DFT results

shorted BaTiO₃-based FeCAP (P4mm phase, (001) orientation) with Pt(001) electrodes, 9 cation planes thick, ending in BaO, fcc Pt strained to fit the film, abrupt single-domain model, at the interface that the polarization points toward
functional: r2SCAN+rVV10
remark: not checked against measurements
areal density of Ba(film)–Pt(electrode) contacts: 31.8 per nm²
closest Ba(film)···Pt(electrode) contact: 3.13 Å
average Ba(film)–Pt(electrode) contact distance: 3.96 Å